DFT results

With transition-state theory with Eckart tunneling on ωB97M-V//ωB97X-D3(BJ), we obtain for the gas-phase proton-transfer reaction BF(CH3)2 + HF → BF2CH3 + CH4 (remark: this method missed its lab check on rates) a log10 of the reaction probability per collision (100 °C, high-pressure limit) of -16.3, a log10 of the reaction probability per collision (200 °C, high-pressure limit) of -13.8, a log10 of the reaction probability per collision (300 °C, high-pressure limit) of -12.1 and a log10 of the reaction probability per collision (400 °C, high-pressure limit) of -10.8.